DFT results

We ran B2GP-PLYP-D3(BJ)//ωB97X-D3(BJ) on formation of a rearranged Zn(OCH$_2$CF$_3$)⁺ ion via e⁻ + ZnCl(OCH$_2$CF$_3$) → Zn(OCH$_2$CF$_3$)⁺ + Cl + 2e⁻ in the gas phase (remark: not checked against measurements) and found that its thermochemical threshold energy at 0 K is 12.72 eV.
When the gas-phase dissociative ionization e⁻ + WOCl4 → WOCl3 + Cl⁺ + 2 e⁻ is calculated with CCSD(T)//ωB97X-D3(BJ) (remark: not checked against measurements; some of this molecule's thresholds have a large triples correction), the thermochemical threshold energy at 0 K is 15.77 eV.
We ran r²SCAN-D4//ωB97X-D3(BJ) on the gas-phase dissociative ionization e⁻ + MoCpBr2 → MoBr2 + Cp⁺ + 2 e⁻ (remark: not checked against measurements) and found that its thermochemical threshold energy at 0 K is 11.90 eV.
We ran PBE0-D3(BJ)//ωB97X-D3(BJ) on dissociative electron attachment to gas-phase LaCl$_3$(NH$_3$) yielding LaCl$_2$(NH$_3$)⁻ + Cl (remark: not checked against measurements) and found that its thermochemical threshold energy at 0 K is 4.73 eV.
When the gas-phase dissociative ionization e⁻ + Si(CH2Ph)(OMe)3 → Si(CH2Ph)(OMe)2 + OCH3⁺ (rearranged) + 2 e⁻ is calculated with PBE0-D3(BJ)//ωB97X-D3(BJ) (remark: not checked against measurements), the thermochemical threshold energy at 0 K is 12.29 eV.
We ran ωB97M-V//ωB97X-D3(BJ) on the process NbO(OH)₂(g) + e⁻ → Nb(OH)₂(g) + O⁺(g) + 2e⁻ (remark: not checked against measurements) and found that its thermochemical threshold energy at 0 K is 20.99 eV.
When the electron-induced dipolar dissociation of gaseous C$_2$F$_3$I into CFI⁺ and CF$_2$⁻ (parent molecule: trifluoroiodoethylene) is calculated with r²SCAN-D4//ωB97X-D3(BJ) (remark: not checked against measurements), the thermochemical threshold energy at 0 K is 12.52 eV.
We ran ωB97M-V//ωB97X-D3(BJ) on the production of OH⁻ plus TeO$_2$ by dissociative attachment of a free electron to vapor-phase TeO$_2$(OH) (remark: not checked against measurements) and found that its thermochemical threshold energy at 0 K is -0.04 eV.
We ran PBE0-D3(BJ)//ωB97X-D3(BJ) on the gas-phase ion-pair formation e⁻ + InH(OMe)2 → InH(OMe)⁻ + OCH3⁺ (rearranged) + e⁻ (remark: not checked against measurements) and found that its thermochemical threshold energy at 0 K is 8.49 eV.
When the gas-phase electron-impact dissociative ionization e + MoFCl$_3$ → MoCl$_3$⁺ + F + 2e is calculated with CCSD(T)//ωB97X-D3(BJ) (remark: not checked against measurements), the thermochemical threshold energy at 0 K is 13.56 eV.
We ran ωB97M-V//ωB97X-D3(BJ) on the gas-phase ion-pair formation e⁻ + SnCl3(OtBu) → SnCl2(OtBu)⁺ + Cl⁻ + e⁻ (remark: not checked against measurements) and found that its thermochemical threshold energy at 0 K is 8.04 eV.
When the gas-phase dissociative ionization e⁻ + Zr(CH2SiMe3)Cl3 → Zr(CH2SiMe3)Cl2 + Cl⁺ + 2 e⁻ is calculated with ωB97M-V//ωB97X-D3(BJ) (remark: not checked against measurements), the thermochemical threshold energy at 0 K is 18.10 eV.
We ran B2GP-PLYP-D3(BJ)//ωB97X-D3(BJ) on the gas-phase dissociative ionization e⁻ + AlH3(NEtMe2) → AlH3 + NEtMe2⁺ + 2 e⁻ (remark: not checked against measurements) and found that its thermochemical threshold energy at 0 K is 8.92 eV.
We ran ωB97M-V//ωB97X-D3(BJ) on the gas-phase dissociative electron attachment e⁻ + Hf(OMe)4(NHMe2) → Hf(OMe)3(NHMe2) + OCH3⁻ (remark: not checked against measurements) and found that its thermochemical threshold energy at 0 K is 3.70 eV.
We ran B2GP-PLYP-D3(BJ)//ωB97X-D3(BJ) on the production of CH$_2$OH⁻ plus C$_2$F$_5$ by dissociative attachment of a free electron to vapor-phase C$_2$F$_5$CH$_2$OH (parent molecule: 2,2,3,3,3-pentafluoro-1-propanol) (remark: not checked against measurements) and found that its thermochemical threshold energy at 0 K is 4.14 eV.
When the gas-phase dissociative ionization e⁻ + SiF2Cl → SiF2 + Cl⁺ + 2 e⁻ is calculated with ωB97M-V//ωB97X-D3(BJ) (remark: not checked against measurements), the thermochemical threshold energy at 0 K is 15.45 eV.